According to r2SCAN meta-GGA, Zn2AuLa (F-43m) has an avg. Bader charge (La) of 1.44 e, an avg. Bader charge (Au) of -1.13 e and an avg. Bader charge (Zn) of -0.15 e.

At the r2SCAN meta-GGA level, MgPd8Sn2 (Immm) shows an avg. Bader charge (Mg) of 1.61 e, an avg. Bader charge (Pd) of -0.41 e and an avg. Bader charge (Sn) of 0.84 e.

At the r2SCAN meta-GGA level, Ga7AuSr2 (P-4m2) shows an avg. Bader charge (Sr) of 1.38 e, an avg. Bader charge (Au) of -1.03 e and an avg. Bader charge (Ga) of -0.25 e.

According to r2SCAN meta-GGA, SnAu4Ag (C2/m) has an avg. Bader charge (Ag) of 0.22 e, an avg. Bader charge (Au) of -0.26 e and an avg. Bader charge (Sn) of 0.82 e.

At the r2SCAN meta-GGA level, TlAgCeF6 (P-31c) shows an avg. Bader charge (Tl) of 0.93 e, an avg. Bader charge (Ag) of 0.81 e, an avg. Bader charge (Ce) of 2.61 e and an avg. Bader charge (F) of -0.73 e.

According to r2SCAN meta-GGA, Ni3Co2Fe2 (C2/m) has an avg. Bader charge (Fe) of 0.37 e, an avg. Bader charge (Co) of -0.05 e and an avg. Bader charge (Ni) of -0.21 e.

According to r2SCAN meta-GGA, Y2Ni3PdGe4 (P-4m2) has an avg. Bader charge (Y) of 1.75 e, an avg. Bader charge (Ni) of -0.50 e, an avg. Bader charge (Pd) of -0.74 e and an avg. Bader charge (Ge) of -0.31 e.

At the r²SCAN+rVV10 level, CsK2TlBr6 (R3) shows an avg. Bader charge (Cs) of 0.85 e, an avg. Bader charge (K) of 0.85 e, an avg. Bader charge (Tl) of 1.19 e and an avg. Bader charge (Br) of -0.62 e.

At the r2SCAN meta-GGA level, Zn2SiO5 (Imm2) shows an avg. Bader charge (Zn) of 1.37 e, an avg. Bader charge (Si) of 3.32 e and an avg. Bader charge (O) of -1.21 e.

According to r2SCAN meta-GGA, Pt4Y3Si6 (P21/m) has an avg. Bader charge (Y) of 1.76 e, an avg. Bader charge (Pt) of -2.17 e and an avg. Bader charge (Si) of 0.57 e.

According to r2SCAN meta-GGA, AuPt2Sr4 (R-3m) has an avg. Bader charge (Sr) of 1.29 e, an avg. Bader charge (Pt) of -1.98 e and an avg. Bader charge (Au) of -1.21 e.

According to r2SCAN meta-GGA, In3Zr2Sc4N3 (C2/c) has an avg. Bader charge (Sc) of 1.57 e, an avg. Bader charge (Zr) of 1.50 e, an avg. Bader charge (In) of -1.08 e and an avg. Bader charge (N) of -2.02 e.

According to r2SCAN meta-GGA, Bi3InRh4Sr2 (P-4m2) has an avg. Bader charge (Sr) of 1.42 e, an avg. Bader charge (Rh) of -0.78 e, an avg. Bader charge (In) of 0.34 e and an avg. Bader charge (Bi) of -0.01 e.

At the r²SCAN+rVV10 level, Ge2As2Te5 (P-3m1) shows an avg. Bader charge (Ge) of 0.41 e, an avg. Bader charge (As) of 0.19 e and an avg. Bader charge (Te) of -0.24 e.

According to r2SCAN meta-GGA, V12GaGe3 (Pmmm) has an avg. Bader charge (V) of 0.45 e, an avg. Bader charge (Ga) of -1.17 e and an avg. Bader charge (Ge) of -1.41 e.

At the r²SCAN+rVV10 level, CsHI (Immm) shows an avg. Bader charge (Cs) of 0.83 e, an avg. Bader charge (H) of -0.02 e and an avg. Bader charge (I) of -0.81 e.

According to r2SCAN meta-GGA, In2RhMg2 (Ibam) has an avg. Bader charge (Mg) of 1.47 e, an avg. Bader charge (Rh) of -1.70 e and an avg. Bader charge (In) of -0.61 e.

At the r²SCAN+rVV10 level, Sr2LaGaO (P4/mmm) shows an avg. Bader charge (Sr) of 1.25 e, an avg. Bader charge (La) of 1.26 e, an avg. Bader charge (Ga) of -2.26 e and an avg. Bader charge (O) of -1.51 e.

According to r2SCAN meta-GGA, Tb2OSeF2 (P63/m) has an avg. Bader charge (Tb) of 2.18 e, an avg. Bader charge (O) of -1.39 e, an avg. Bader charge (Se) of -1.32 e and an avg. Bader charge (F) of -0.82 e.

According to r²SCAN+U, Sr4NiRh3O12 (Im-3m) has an avg. Bader charge (Sr) of 1.65 e, an avg. Bader charge (Ni) of 1.42 e, an avg. Bader charge (Rh) of 1.78 e and an avg. Bader charge (O) of -1.11 e.

At the r2SCAN meta-GGA level, LiMgTl (P63/mmc) shows an avg. Bader charge (Li) of 0.85 e, an avg. Bader charge (Mg) of 1.31 e and an avg. Bader charge (Tl) of -2.12 e.

According to r2SCAN meta-GGA, V12NiPt3 (Pmmm) has an avg. Bader charge (V) of 0.70 e, an avg. Bader charge (Ni) of -1.45 e and an avg. Bader charge (Pt) of -2.32 e.

According to r2SCAN meta-GGA, Al3CuCo2Zr3 (P-62m) has an avg. Bader charge (Zr) of 1.41 e, an avg. Bader charge (Co) of -1.77 e, an avg. Bader charge (Cu) of -2.57 e and an avg. Bader charge (Al) of 0.63 e.

According to r²SCAN+rVV10, Mg2Cs2Po3 (C2/m) has an avg. Bader charge (Cs) of 0.76 e, an avg. Bader charge (Mg) of 1.57 e and an avg. Bader charge (Po) of -1.55 e.

According to r2SCAN meta-GGA, Pd6Sr2Ge (P-3m1) has an avg. Bader charge (Sr) of 1.35 e, an avg. Bader charge (Pd) of -0.50 e and an avg. Bader charge (Ge) of 0.32 e.

According to r²SCAN+rVV10, BaAlAs2 (Immm) has an avg. Bader charge (Ba) of 1.34 e, an avg. Bader charge (Al) of 1.94 e and an avg. Bader charge (As) of -1.64 e.

At the r2SCAN meta-GGA level, SrLi2SiO4 (P3121) shows an avg. Bader charge (Li) of 0.89 e, an avg. Bader charge (Sr) of 1.62 e, an avg. Bader charge (Si) of 3.29 e and an avg. Bader charge (O) of -1.67 e.

At the r²SCAN+rVV10 level, MoK2O2S2 (C2/c) shows an avg. Bader charge (K) of 0.86 e, an avg. Bader charge (Mo) of 2.19 e, an avg. Bader charge (O) of -1.03 e and an avg. Bader charge (S) of -0.92 e.

According to r2SCAN meta-GGA, MoRb2O2F4 (Cmc21) has an avg. Bader charge (Rb) of 0.92 e, an avg. Bader charge (Mo) of 2.95 e, an avg. Bader charge (O) of -0.92 e and an avg. Bader charge (F) of -0.74 e.

At the r2SCAN meta-GGA level, Pr2SiO4CN2 (P-1) shows an avg. Bader charge (Pr) of 2.28 e, an avg. Bader charge (Si) of 3.30 e, an avg. Bader charge (C) of 1.74 e, an avg. Bader charge (O) of -1.59 e and an avg. Bader charge (N) of -1.63 e.

According to r2SCAN meta-GGA, Au3P11 (Cm) has an avg. Bader charge (Au) of -0.11 e and an avg. Bader charge (P) of 0.03 e.

According to r2SCAN meta-GGA, InGa5 (Immm) has an avg. Bader charge (In) of 0.31 e and an avg. Bader charge (Ga) of -0.06 e.